Simulation summary

According to r2SCAN+rVV10, the reaction C4H9S* → C4H8 + SH* at a full inhibitor layer of butanethiol (bound by BuSH → C4H9S* + H*; 4.4 per nm²) on clean (010) surface of orthorhombic NiSi (Pnma, b < a and b < c) (1.13 nm² cell) (remark: the slab has a lower form) has a d(H–S) of the new bond in the product of 1.38 angstrom.